DFT results

DFT-PBEsol run on Pd₄GeGa in P-6m2, no. 187 finished: crystal density = 10.86 g/cm^3, nearest-neighbor distance averaged over all atoms = 2.560 Å, lattice parameter a = 4.277 Å, c-axis lattice parameter = 5.483 Å, average distance from the Ga site to its 3 nearest neighbors = 2.469 Å
DFT (LDA) run on MoGeO₄ in Cmmm, no. 65 finished: crystal density = 6.447 g/cm^3, nearest-neighbor distance averaged over all atoms = 1.888 Å, lattice parameter a = 6.437 Å, b = 6.644 Å, c-axis lattice parameter = 2.801 Å, average distance from the Mo site to its 6 nearest neighbors = 1.998 Å
DFT-PBEsol run on WS₃ in Pm-3m, no. 221, external pressure of 4 GPa finished: crystal density = 4.826 g/cm^3, nearest-neighbor distance averaged over all atoms = 2.292 Å, shortest W nearest-neighbor distance = 2.292 Å
DFT-PBE run on HfSi in Cmmm, no. 65 finished: crystal density = 9.709 g/cm^3, nearest-neighbor distance averaged over all atoms = 2.722 Å, lattice parameter a = 3.894 Å, b = 4.771 Å, c-axis lattice parameter = 3.803 Å, shortest Hf nearest-neighbor distance = 2.722 Å [expt.: HfSi (FeB type, Pnma): density 10.27 g/cm³]
DFT-r2SCAN run on Ta2VC3 in Immm finished: crystal density = 11.80 g/cm^3, nearest-neighbor distance averaged over all atoms = 2.170 Å, lattice parameter a = 3.100 Å, b = 4.390 Å, c-axis lattice parameter = 9.284 Å, average distance from the V site to its 6 nearest neighbors = 2.174 Å
DFT-PBE run on HgS in P63mc finished: crystal density = 7.181 g/cm^3, nearest-neighbor distance averaged over all atoms = 2.595 Å, lattice parameter a = 4.237 Å, c-axis lattice parameter = 34.60 Å, average distance from the Hg site to its 4 nearest neighbors = 2.595 Å [expt.: HgS (cinnabar, P3121): density 8.1 g/cm³]
DFT-PBEsol run on CuBeN in P21/c finished: crystal density = 4.825 g/cm^3, nearest-neighbor distance averaged over all atoms = 1.732 Å, lattice parameter a = 4.624 Å, b = 4.735 Å, c-axis lattice parameter = 5.596 Å, angle β between the conventional lattice vectors a and c = 103.5 degrees
DFT-PBEsol run on Ni2In-type Rb₂S finished: crystal density = 3.553 g/cm^3, nearest-neighbor distance averaged over all atoms = 3.320 Å, lattice parameter a = 5.465 Å, avg. 1NN shell distance (Rb site) = 3.564 Å [expt.: Rb2S (Fm-3m): density 2.912 g/cm³ (given as specific gravity)]
PBE+D3(BJ) run on AsSb₃STe₂Se₃ in Cm, no. 8 finished: crystal density = 5.916 g/cm^3, nearest-neighbor distance averaged over all atoms = 2.643 Å, lattice parameter a = 14.36 Å, b = 3.983 Å, c-axis lattice parameter = 9.540 Å, angle β between the conventional lattice vectors a and c = 97.31 degrees
DFT-PBE run on Na₇InO₄ in Cmmm, no. 65 finished: crystal density = 2.633 g/cm^3, nearest-neighbor distance averaged over all atoms = 2.320 Å, lattice parameter a = 6.802 Å, b = 9.280 Å, c-axis lattice parameter = 6.789 Å, average distance from the Na site to its 2 nearest neighbors = 2.385 Å
DFT-PBEsol run on ZnPb₃Te₄ in R-3m, no. 166 finished: crystal density = 8.155 g/cm^3, nearest-neighbor distance averaged over all atoms = 3.090 Å, lattice parameter a = 4.400 Å, c-axis lattice parameter = 43.63 Å, average distance from the Te site to its 6 nearest neighbors = 3.128 Å
DFT-PBEsol run on InZnGe in F-43m, no. 216 finished: crystal density = 6.406 g/cm^3, nearest-neighbor distance averaged over all atoms = 2.771 Å, lattice parameter a = 6.400 Å, average distance from the Zn site to its 4 nearest neighbors = 2.771 Å